Simulation summary

W3Mo2CrN6 (C2/m), +1.2% biaxial strain in the (001) plane by r2SCAN+rVV10 → magnetic moment per atom 0.2 μB/atom